Computed values

According to HSE06, InMnSn in Pmmm, #47 has a calculated band gap of 0.00 eV.
At the HSE06 level, CuPt in P4/nmm shows a calculated band gap of 0.00 eV.